Crystal, Space group, Case, Theory, Remark, Result
chalcopyrite zinc silicon nitride, -, "lithium dopant on a zinc site, on 1 of 8 sublattice sites", TASK, -, total magnetization of the cell 0.995 Bohr magnetons; largest local spin magnetic moment μ_spin 0.132 Bohr magnetons
trigonal Ba1 K2 Mn1 O8 V2, P-3m1, "neutral vanadium monovacancy, 28-atom supercell", mBEEF, -, total magnetization of the cell 5 Bohr magnetons; largest local spin magnetic moment μ_spin 3.305 Bohr magnetons
ilmenite nickel(II) titanate, R-3, "phosphorus dopant on an oxygen site, on 1 of 24 sublattice sites", r²SCAN, not the ground state, total magnetization of the cell 15 Bohr magnetons; largest local spin magnetic moment μ_spin 1.667 Bohr magnetons
CuAlTe₂ (copper aluminum telluride), -, "neutral copper monovacancy in a sheet, 36-atom supercell", r²SCAN, doubtful, total magnetization of the cell 1 Bohr magnetons
monoclinic Al1 Fe9 Si6, C2/m, long dopant–dopant distance, HSE, doubtful, total magnetization of the cell 36.09 Bohr magnetons
ilmenite-type magnesium metasilicate, -, "gallium dopant on a magnesium site, on 1 of 14 sublattice sites", r²SCAN, doubtful: the cell isn't fully relaxed, total magnetization of the cell 1 Bohr magnetons; largest local spin magnetic moment μ_spin 0.254 Bohr magnetons
SiN2, Pa-3, "Ru substituting for Si, 12.5% Ru", TASK, -, total magnetization of the cell 1.999 Bohr magnetons; largest local spin magnetic moment μ_spin 1.488 Bohr magnetons
CsBC4N4, C2/c, "neutral C vacancy, 40-atom cell", optB88-vdW, -, total magnetization of the cell 2 Bohr magnetons; largest local spin magnetic moment μ_spin 1.697 Bohr magnetons
CdSiP2, I-42d, "Fe substituting for Cd, 1 in 10", GGA-PBEsol, -, total magnetization of the cell 4 Bohr magnetons; largest local spin magnetic moment μ_spin 2.894 Bohr magnetons
tetragonal F4 Fr2 Pd1, P4/mmm, "aluminum dopant on a palladium site, on 1 of 4 sublattice sites", r2SCAN+D3(BJ)-ATM, -, total magnetization of the cell 1 Bohr magnetons; largest local spin magnetic moment μ_spin 0.395 Bohr magnetons
cubic CaSiO3 perovskite, Pm-3m, "Rh substituting for Si, 1 in 8", DFT-LDA, -, total magnetization of the cell 1 Bohr magnetons; largest local spin magnetic moment μ_spin 0.458 Bohr magnetons
BaNb2O6, Pbam, "Pb substituting for Nb, 25% Pb", DD-RSH-CAM, doubtful, total magnetization of the cell 1 Bohr magnetons